Simulation summary

Crystal	Symmetry	System	Functional	Remark	Result
InYN₂	No. 123	+1% equibiaxial strain in (001)	GGA-PBEsol	-	density of states at the Fermi level 0.024 states/eV per atom; energy relative to the unstrained cell 2.570 meV/atom; mean in-plane stress, positive in tension 3.110 GPa
Ga₂SbBi	No. 160	lattice fixed to that of Al₂SbBi	WC	-	density of states at the Fermi level 0.036 states/eV per atom
Pt5NiGe2Si2	Cm	-1% biaxial strain in the (001) plane	GGA-PBE	-	density of states at the Fermi level 0.368 states/eV per atom
NiPtGeSi	No. 31	+2.25% equibiaxial strain in (100)	GGA-PBE	-	density of states at the Fermi level 0.303 states/eV per atom
Hf₂Si₃Ge₅	No. 119	-	GGA-PBEsol	-	density of states at the Fermi level 0.300 states/eV per atom
Al₂NiRu	No. 123	+1.2% strain applied along the [001] axis	LDA	-	density of states at the Fermi level 0.341 states/eV per atom; mean Fermi velocity 5.487 10⁵ m/s; energy relative to the unstrained cell 1.468 meV/atom; uniaxial stress, positive in tension 3.202 GPa
alpha-Ta2C	P-3m1	+2.4% biaxial strain in the (0001) plane	LDA	-	density of states at the Fermi level 0.242 states/eV per atom; mean Fermi velocity 3.923 10⁵ m/s; energy relative to the unstrained cell 27.90 meV/atom; mean in-plane stress, positive in tension 13.38 GPa
InNi₂Mg	No. 225	lattice fixed to that of MgAg₂In	LDA	-	density of states at the Fermi level 0.709 states/eV per atom; mean Fermi velocity 5.338 10⁵ m/s
CuAsH₄	No. 65	-	GGA-PBE	-	density of states at the Fermi level 0.169 states/eV per atom
Hg₂TeS	No. 166	lattice fixed to that of Pb₂TeS	GGA-PBE	-	density of states at the Fermi level 0.774 states/eV per atom
molybdenum phosphide	No. 194	+3% strain applied along the [11̄00] axis	GGA-PBE	doubtful	density of states at the Fermi level 0.489 states/eV per atom
AgAu₇	No. 47	+0.75% strain applied along the [001] axis	r²SCAN	-	density of states at the Fermi level 0.275 states/eV per atom
Fe4GeSi3	R3	-	GGA-PBE	-	density of states at the Fermi level 0.934 states/eV per atom; largest spin moment on one atom 1.027 μB
Ga₂Y	No. 191	-	LDA	-	density of states at the Fermi level 0.416 states/eV per atom; mean Fermi velocity 6.309 10⁵ m/s
Cd₄CaSrSb₄	No. 164	+1% equibiaxial strain in (0001)	GGA-PBEsol	-	density of states at the Fermi level 0.024 states/eV per atom; energy relative to the unstrained cell 1.424 meV/atom; mean in-plane stress, positive in tension 0.874 GPa
ReMoS₂Se₂	No. 187	at p = 6 GPa	LDA	doubtful: the cells may be in different spin or electronic states, so their differences needn't come from the stated change	density of states at the Fermi level 0.719 states/eV per atom